{"formula": "LaLuBiO2", "sg": "#12", "xc": "r2SCAN+rVV10", "transport spin polarization (negative if minority spins dominate) [%]": 0.0, "rms Fermi velocity [10⁵ m/s]": 11.51, "lowest plasma frequency ωp along any direction [eV]": 0.11, "resistivity–mean free path product [10⁻¹⁶ Ω m²]": 52.1, "resistivity–mean free path product along the most favorable axis [10⁻¹⁶ Ω m²]": 17.4, "maximum plasma frequency [eV]": 5.70}
{"formula": "RhIr3B", "sg": "#160", "xc": "DFT-r2SCAN", "transport spin polarization (negative if minority spins dominate) [%]": 0.0, "lowest plasma frequency ωp along any direction [eV]": 5.29, "largest principal plasma frequency [eV]": 7.45, "resistivity–mean free path product [10⁻¹⁶ Ω m²]": 6.3, "resistivity–mean free path product along the most favorable axis [10⁻¹⁶ Ω m²]": 5.4, "resistivity scaling figure of merit ρ0 × λ (worst axis) [10⁻¹⁶ Ω m²]": 9.5}
{"formula": "Y2IrC2", "sg": "#139", "xc": "r2SCAN+rVV10", "transport spin polarization (negative if minority spins dominate) [%]": 0.0, "rms Fermi velocity [10⁵ m/s]": 3.37, "lowest plasma frequency ωp along any direction [eV]": 2.85, "resistivity–mean free path product [10⁻¹⁶ Ω m²]": 17.5, "resistivity–mean free path product along the most favorable axis [10⁻¹⁶ Ω m²]": 12.1, "resistivity scaling figure of merit ρ0 × λ (worst axis) [10⁻¹⁶ Ω m²]": 22.4}
{"formula": "NiAs-type cobalt monoantimonide", "xc": "DFT-r2SCAN", "transport spin polarization (negative if minority spins dominate) [%]": 0.0}
{"formula": "K3Au2(CN)2", "sg": "#12", "xc": "DFT-r2SCAN", "transport spin polarization (negative if minority spins dominate) [%]": 0.0, "lowest plasma frequency ωp along any direction [eV]": 0.01, "largest principal plasma frequency [eV]": 3.44, "resistivity–mean free path product [10⁻¹⁶ Ω m²]": 79.5, "resistivity–mean free path product along the most favorable axis [10⁻¹⁶ Ω m²]": 46.5, "Fermi velocity vF [10⁵ m/s]": 11.25}
{"formula": "Y4IrI5", "sg": "C2/m", "xc": "DFT-PBEsol", "transport spin polarization (negative if minority spins dominate) [%]": 0.0, "plasma frequency ratio (largest/intermediate)": 1.7}
{"formula": "antiperovskite Mn3ZnN", "sg": "Pm-3m", "xc": "DFT-r2SCAN", "transport spin polarization (negative if minority spins dominate) [%]": 0.0, "lowest plasma frequency ωp along any direction [eV]": 1.92, "largest principal plasma frequency [eV]": 1.92, "resistivity–mean free path product [10⁻¹⁶ Ω m²]": 30.4, "resistivity–mean free path product along the most favorable axis [10⁻¹⁶ Ω m²]": 30.4, "resistivity scaling figure of merit ρ0 × λ (worst axis) [10⁻¹⁶ Ω m²]": 30.4}
{"formula": "YPdGe2", "sg": "Immm", "xc": "DFT-r2SCAN", "transport spin polarization (negative if minority spins dominate) [%]": 0.0, "lowest plasma frequency ωp along any direction [eV]": 2.58, "largest principal plasma frequency [eV]": 4.34, "resistivity–mean free path product [10⁻¹⁶ Ω m²]": 21.4, "resistivity–mean free path product along the most favorable axis [10⁻¹⁶ Ω m²]": 16.0, "resistivity scaling figure of merit ρ0 × λ (worst axis) [10⁻¹⁶ Ω m²]": 35.9}
{"formula": "Ca3LaPd4N4", "sg": "#123", "xc": "r2SCAN+rVV10", "transport spin polarization (negative if minority spins dominate) [%]": 0.0, "rms Fermi velocity [10⁵ m/s]": 4.07, "lowest plasma frequency ωp along any direction [eV]": 1.53, "resistivity–mean free path product [10⁻¹⁶ Ω m²]": 14.9, "resistivity–mean free path product along the most favorable axis [10⁻¹⁶ Ω m²]": 5.7, "resistivity scaling figure of merit ρ0 × λ (worst axis) [10⁻¹⁶ Ω m²]": 81.4}
{"formula": "Hf5Tc2Ni3Sb5", "sg": "#5", "xc": "DFT-r2SCAN", "transport spin polarization (negative if minority spins dominate) [%]": 0.0, "lowest plasma frequency ωp along any direction [eV]": 1.25, "largest principal plasma frequency [eV]": 1.39, "resistivity–mean free path product [10⁻¹⁶ Ω m²]": 42.7, "resistivity–mean free path product along the most favorable axis [10⁻¹⁶ Ω m²]": 40.9, "resistivity scaling figure of merit ρ0 × λ (worst axis) [10⁻¹⁶ Ω m²]": 46.6}
{"formula": "Cu3Ga4Al", "sg": "#123", "xc": "r2SCAN+rVV10", "transport spin polarization (negative if minority spins dominate) [%]": 0.0, "rms Fermi velocity [10⁵ m/s]": 10.32, "lowest plasma frequency ωp along any direction [eV]": 6.06, "resistivity–mean free path product [10⁻¹⁶ Ω m²]": 10.7, "resistivity–mean free path product along the most favorable axis [10⁻¹⁶ Ω m²]": 9.6, "resistivity scaling figure of merit ρ0 × λ (worst axis) [10⁻¹⁶ Ω m²]": 13.6}
{"formula": "La3H8", "sg": "#71", "xc": "r2SCAN+rVV10", "transport spin polarization (negative if minority spins dominate) [%]": 0.0, "rms Fermi velocity [10⁵ m/s]": 4.31, "lowest plasma frequency ωp along any direction [eV]": 1.47, "resistivity–mean free path product [10⁻¹⁶ Ω m²]": 42.3, "resistivity–mean free path product along the most favorable axis [10⁻¹⁶ Ω m²]": 26.7, "resistivity scaling figure of merit ρ0 × λ (worst axis) [10⁻¹⁶ Ω m²]": 87.1}
{"formula": "Au3Zn", "sg": "Cmce", "xc": "r2SCAN+rVV10", "transport spin polarization (negative if minority spins dominate) [%]": 0.0, "rms Fermi velocity [10⁵ m/s]": 8.34, "lowest plasma frequency ωp along any direction [eV]": 4.53, "resistivity–mean free path product [10⁻¹⁶ Ω m²]": 19.6, "resistivity–mean free path product along the most favorable axis [10⁻¹⁶ Ω m²]": 18.1, "resistivity scaling figure of merit ρ0 × λ (worst axis) [10⁻¹⁶ Ω m²]": 22.7}
{"formula": "Sc2B", "sg": "R-3m", "xc": "DFT-r2SCAN", "transport spin polarization (negative if minority spins dominate) [%]": 0.0}
{"formula": "Ti2NbSi", "sg": "#82", "xc": "DFT-PBEsol", "transport spin polarization (negative if minority spins dominate) [%]": 0.0}
{"formula": "LiSc3O4", "sg": "#221", "xc": "DFT-PBEsol", "transport spin polarization (negative if minority spins dominate) [%]": 0.0}